| Crystal | Space group | Functional | DOS within ~0.4 eV of E$_F$ [states/eV per atom] |
|---|---|---|---|
| RuCo2NiSi8 | Cmmm | PBE | 0.336 |